Calculated properties

Q: What does TASK give for Mg substituting for Pt in half-Heusler TiPtGe (F-43m) (1 in 8)?
A: The net μ_spin per cell is 2 Bohr magnetons and the largest local magnetic moment (spin contribution) is 0.499 Bohr magnetons.